TaTiW4 (C2/m, #12), ε_[010] = -0.8%, uniaxial by GGA-PBEsol => volume 15.9 Å³/atom